Crystal; Space group; System; Theory; Remark; Result
dipotassium oxalate; Pbam; -; r2SCAN; -; calculated VBM–CBM gap 3.1 eV
Na4Cu3FeO8; R-3m; temperature: 300, mass of: Fe, mass: 12.0; Boltzmann equation in r2SCAN+U, with Fe's mass set to 12; without scattering by spins; "κ_lat,b(300 K) from r²SCAN+U BTE calculations with the mass of one atomic species changed 14.52 W/(m·K); κL along c at 300 K (r2SCAN+U BTE, modified mass for one element) 9.06 W/(m·K)"